Within DFT-PBEsol, the (110) facet of TiTaNbMo6 (Fmm2, no. 42) (t_film = 8.6 Å) is found to have a surface energy σ of 3.18 J m-2.
The (100) facet of BeAg2SnTe4 (I-42m, no. 121) (t_film = 6.1 Å) was studied in DFT-PBEsol, where its surface energy σ equals 0.45 J m-2.
The (100) facet of W2Pt4Ni3 (C2/m, no. 12) (t_film = 8.1 Å) was studied in DFT (r2SCAN), where its surface energy σ equals 3.06 J m-2.
The (010) facet of Au8Ag3Al2 (Cmmm, no. 65) (t_film = 22.4 Å) was studied in r²SCAN+SOC (remark: doubtful: it includes the strain energy of another functional's geometry), where its surface energy σ equals 1.14 J m-2.
The (10-10) facet of Ag5Cu4 (P-3m1, no. 164) (t_film = 9.6 Å) was studied in EAM (force field), where its surface energy σ equals 0.94 J m-2.
The (001) surface of ZrPdSb (Pnma) (7.9 Å film) was studied in hybrid DFT (HSE06) (remark: doubtful: it includes the strain energy of another functional's geometry), where its surface energy σ equals 1.66 J m-2.
Within r²SCAN+D3(BJ)-ATM, the (10-10) surface of ScV2B6 (P6/mmm) (4.5 Å film) is found to have a surface energy σ of 4.46 J m-2.
Within DFT-PBEsol, the (100) surface of YAgSSe (P21) (12.5 Å film) is found to have a surface energy σ of 0.50 J m-2.
The (110) facet of Y2PtAg (P4/mmm, no. 123) (t_film = 5.0 Å) was studied in r²SCAN+SOC, where its surface energy σ equals 1.01 J m-2.
The (100) facet of alpha-sodium monouranate (t_film = 11.4 Å) was studied in PBEsol+U+D3(BJ), where its surface energy σ equals 0.88 J m-2.
Within r²SCAN+D3(BJ), the (100) facet of Li5CuO4 (P-1, no. 2) (t_film = 9.9 Å) is found to have a surface energy σ of 0.96 J m-2.
Within vdW-DF-cx, the (010) facet of SrRh2Ga2 (Fddd, no. 70) (t_film = 7.8 Å) (remark: doubtful: it includes the strain energy of another functional's geometry) is found to have a surface energy σ of 1.54 J m-2.
The (10-10) surface of YbZnSn (P63mc) (4.0 Å film) was studied in DFT (r2SCAN), where its surface energy σ equals 1.07 J m-2.
Within hybrid DFT (HSE06), the (100) surface of Ti3Pd7 (C2/m) (6.9 Å film) (remark: doubtful: it includes the strain energy of another functional's geometry) is found to have a surface energy σ of 1.95 J m-2.
The (111) facet of Zr6In2N (Fm-3m, no. 225) (t_film = 20.6 Å) was studied in DFT (r2SCAN), where its surface energy σ equals 1.66 J m-2.
The (100) surface of IrSnSe (P21/c) (11.8 Å film) was studied in DFT-PBEsol, where its surface energy σ equals 1.21 J m-2.
The (110) facet of Mg2PdBi (P4/mmm, no. 123) (t_film = 7.0 Å) was studied in hybrid DFT (HSE06) (remark: doubtful: it includes the strain energy of another functional's geometry), where its surface energy σ equals 0.59 J m-2.
Within hybrid DFT (HSE06), the (010) facet of Mg3IrCu (Cmcm, no. 63) (t_film = 16.4 Å) (remark: doubtful: it includes the strain energy of another functional's geometry) is found to have a surface energy σ of 0.53 J m-2.
Within BEEF-vdW, the (110) surface of Pb5Se4Te (I4/mmm) (12.4 Å film) (remark: doubtful: it includes the strain energy of another functional's geometry) is found to have a surface energy σ of 0.18 J m-2.
The (100) facet of Fe3Ni2 (Pmna, no. 53) (t_film = 4.0 Å) was studied in hybrid DFT (HSE06) (remark: doubtful: it includes the strain energy of another functional's geometry), where its surface energy σ equals 1.99 J m-2.
Within DFT (r2SCAN), the (101) facet of eta-manganese(II) nitride (I4/mmm, no. 139) (t_film = 5.4 Å) (remark: not the ground state; doubtful: the run may have ended in a false, metastable or unconverged electronic or spin state) is found to have a surface energy σ of 2.38 J m-2.
Within DFT (r2SCAN), the (10-10) facet of Pt3B2 (R-3c, no. 167) (t_film = 3.4 Å) is found to have a surface energy σ of 1.38 J m-2.
Within MACE-MPA-0 (machine-learned potential), the (110) facet of HfTaC2 (P4/nmm, no. 129) (t_film = 4.5 Å) is found to have a surface energy σ of 2.01 J m-2.
The (11-20) facet of Ca3La2 (R-3m, no. 166) (t_film = 3.7 Å) was studied in HISS (remark: doubtful: it includes the strain energy of another functional's geometry), where its surface energy σ equals 0.71 J m-2.